First-principles data

compound  case  functional  Si-F separation at the saddle point (bond formed in the reaction) [Å]  Si-H separation at the saddle point (bond formed in the reaction) [Å]  fluorine-hydrogen distance in the transition-state geometry, for the bond that breaks [Å]  Si···Si separation in the transition state, a bond that is broken [Å]  lower bound on ν‡, the imaginary frequency at the saddle point [cm⁻¹]
Si(100)-(2×1), with one H on each dimer atom  etch step (*O)(*Si)(*SiH)SiF + HF(g) → (*O)(*SiH)SiF2 + *SiH (HF breaking the Si-Si back bond; O inserted in one of its back bonds), 1.18 nm² cell  r2SCAN+rVV10  1.93  1.96  1.04  2.73  436